Within revTPSS, CuAu-I-type GaAs0.5Sb0.5 is found to have a calculated band-gap energy of 0.00 eV. Experimentally, GaAs0.5Sb0.5 (alloy, F-43m) has a band gap of 0.81 eV.

MnCoNi (space group No. 107) was studied in DFT-LDA (remark: doubtful), where its calculated band-gap energy equals 0.00 eV.

A free-standing 2D crystal of Bi2SeTe2 (parallel bilayer, Te-on-Se stacking) was studied in DFT (PBE), where its calculated band-gap energy equals 0.53 eV.

Within r2SCAN meta-GGA, TiTaW (space group No. 74) is found to have a calculated band-gap energy of 0.00 eV.

Within HSE06@PBE, ordered Hf0.5Zr0.5O2 (space group No. 29) (2/2 superlattice) is found to have a calculated band-gap energy of 6.06 eV.

AlGaPAs (space group No. 156) (3/3 superlattice) was studied in GW (G0W0 from PBE), where its calculated band-gap energy equals 1.85 eV.

InGaPAs (space group No. 25) (1/1 superlattice) was studied in BLYP, where its calculated band-gap energy equals 0.00 eV.

Within rev-vdW-DF2, In3GaTe2SeS (space group No. 156) (3/3 superlattice) is found to have a calculated band-gap energy of 0.15 eV.

ordered In0.5Sc0.5N (space group No. 156) was studied in DFT (PBEsol), where its calculated band-gap energy equals 1.44 eV.

Mo2S2TeSe (space group No. 156) (2/2 superlattice) was studied in HSE06@PBE, where its calculated band-gap energy equals 0.66 eV.

ordered ZnTe0.5Se0.5 (space group No. 156) was studied in HSE06@PBE, where its calculated band-gap energy equals 1.30 eV. As measured, ZnTe0.5Se0.5 (alloy, F-43m) has a band gap of 2.12 eV.

Within DFT-LDA, Hf2WMoSi4 (space group No. 25) is found to have a calculated band-gap energy of 0.00 eV.

SrPd2Ge2 (space group No. 139) was studied in DFT (PBE), where its calculated band-gap energy equals 0.00 eV. Measurements on it find a band gap of 0 eV (ThCr2Si2 type, a metal, no gap).

Within DFT (PBEsol), Sc2Ta2AuAg (space group Cm) is found to have a calculated band-gap energy of 0.00 eV.

Within PBEsol+D3(BJ), ordered Al0.5Ga0.5N (space group No. 31) (4/4 superlattice) is found to have a calculated band-gap energy of 2.36 eV.

CdHg2Zn3Se6 (space group Cm) was studied in DFT (PBEsol) (remark: doubtful: the gap is so narrow that the bands may be crossed or inverted), where its calculated band-gap energy equals 0.03 eV.